At the DFT-HSE06 level, a neutral zinc-site vacancy (site 6 of 8) in Zn$_8$SSe$_4$Te$_3$ [#6] (32-site supercell) (remark: doubtful: the run may have ended in a false, metastable or unconverged electronic or spin state) shows a calculated largest energy gap near the Fermi level of 1.938 eV and a calculated HOMO-LUMO gap of 0.000 eV.
At the HISS level, silicon on the tin site in Cu$_2$ZnSnS$_4$ (copper zinc tin sulfide) [#31] (1 in every 4 substituted) shows a calculated largest energy gap near the Fermi level of 2.235 eV and a calculated HOMO-LUMO gap of 2.235 eV.
At the rev-vdW-DF2 level, antifluorite Mg$_2$Ge shows a calculated largest energy gap near the Fermi level of 0.314 eV and a calculated HOMO-LUMO gap of 0.314 eV. Experiment gives it a band gap of 0.54 eV (antifluorite, 298 K, indirect).
At the DFT-HSE06 level, Ga4AlP5 [R3m] shows a calculated largest energy gap near the Fermi level of 2.264 eV and a calculated HOMO-LUMO gap of 2.264 eV.
According to HISS, a nanosheet of Mo$_2$S$_2$SeTe has a calculated largest energy gap near the Fermi level of 2.087 eV and a calculated HOMO-LUMO gap of 2.087 eV.
According to r2SCANh, zinc-blende HgSe [#216] has a calculated largest energy gap near the Fermi level of 0.264 eV and a calculated HOMO-LUMO gap of 0.264 eV. Experiment gives it a band gap of 0.0 eV (zero-gap material).
According to DFT-HSE06, InAl$_2$PAs$_2$ [#156] has a calculated largest energy gap near the Fermi level of 1.622 eV and a calculated HOMO-LUMO gap of 1.622 eV.
According to DFT-HSE06, indium on the germanium site in Sr$_2$GeO$_4$ [#14] (1 in every 4 substituted) has a calculated largest energy gap near the Fermi level of 2.610 eV, a calculated HOMO-LUMO gap of 2.610 eV, a cell spin magnetic moment of 1 Bohr magnetons and a largest atomic spin magnetic moment of 0.586 Bohr magnetons.